aragonite-type LaBO<sub>3</sub>
functional: r2SCAN+rVV10
calculated band gap: 5.32 eV

K2GeF6 [P-3m1]
functional: G0W0 with spin-orbit coupling
calculated band gap: 11.45 eV

GeSeS [P21/c]
functional: HSE
calculated band gap: 3.16 eV

Dy<sub>9</sub>B<sub>5</sub>S<sub>21</sub> [R3]
functional: HSE
remark: 4f levels left out
calculated band gap: 2.34 eV

HfTaPt<sub>6</sub> [P6<sub>3</sub>/mmc]
functional: r²SCAN
calculated band gap: 0.00 eV

Ba<sub>3</sub>CdNb<sub>2</sub>O<sub>9</sub> [P-3m1]
functional: HSE
calculated band gap: 4.49 eV

Mn<sub>2</sub>V<sub>3</sub>O<sub>8</sub> [C2/m]
functional: HSE
calculated band gap: 1.94 eV

CuGeAsS [R3m]
functional: HSE
calculated band gap: 0.39 eV